Calculated properties

compound, space group, case, theory, remark, result
TiRuNiAl, P4mm, -, PBEsol, -, formation enthalpy -0.66 eV per atom
fluorite-type CoSi2, Fm-3m, -, rev-vdW-DF2, -, density of states within about 0.2 eV of the Fermi energy 0.338 states/eV per atom; mean carrier speed at the Fermi energy 7.580 10⁵ m/s
SnGeSe4, P2/m, "ultrathin sheet, 4-layer", PBE+D3(BJ), doubtful: the gap is so narrow that the bands may be crossed or inverted, calculated VBM–CBM gap 0.04 eV
FeB-type TiSi(100) slab, -, thickness t = 9.7 Å, PBE, -, density of states within about 0.2 eV of the Fermi energy 0.553 states/eV per atom